Calculated properties

DFT-r2SCAN run on orthorhombic Fe3NiRh4 [Pmmm] finished: log moment slope with log volume = 0.44, hydrostatic bulk modulus = 209 GPa
r2SCAN+rVV10 shifted to the HSE06 gap run on triclinic C14H30CuN8O2S2 [P-1] finished: onset of direct absorption at 1 per μm = 3.80 eV, theoretical onset above band gap = 0.33 eV, onset of direct absorption at 10 per μm = 5.69 eV, direct absorption at 589 nm = 0.00 per μm, efficiency of an ideal solar cell 0.5 μm thick by direct absorption = 0.2 %
DFT-r2SCAN run on monoclinic Rb2SrPuO4 [P2/m] finished: nearest neighbours (Pu–O) = 2.18 Å, nearest neighbours (Sr–O) = 2.52 Å, nearest neighbours (Rb–O) = 2.86 Å
DFT-r2SCAN run on BaPd5Ga2 [Immm] finished: theoretical band gap = 0.00 eV